HSE06 on r²SCAN+rVV10 geometries predicts that a free-standing (010) slab of polar orthorhombic (Pca21) ZrO2 with 6 cation layers (polarization along c, H2O adsorbed on both sides, 3 per side per 27 Å² surface cell) (remark: not checked against measurements; some molecules are loosely bound and turn easily; sensitive to the arrangement of H) has a magnitude of the difference between its faces' vacuum levels of 0.01 eV and a change in ionisation energy from the bare film (from the bulk band edge, mean of both faces) of -1.24 eV.